Calculated properties

When Ir$_2$CoNiCu$_2$Al$_6$ in #107 is calculated with GGA-PBEsol, the enthalpy of formation is -0.6 eV atom⁻¹.